DFT results

H-terminated Si(001)-(2×1) under −1.5% in-plane strain, neutral Te atom on Si's site, surface supercell of 2.29 nm² by r2SCAN+rVV10 (remark: this method missed its lab check) → segregation energy from layer 9 to the surface layer, negative if favorable -0.87 eV, E_seg, 9th → 2nd layer (negative if favorable) -0.34 eV, energy change on moving the atom from the ninth to the third layer, between dimer rows 0.05 eV, E_seg, 9th → 4th layer, between dimer rows (negative if favorable) -0.06 eV, fourth-layer segregation energy under a dimer row, referenced to the ninth layer, negative if favourable 0.22 eV, E_seg(9→6), negative = favourable 0.02 eV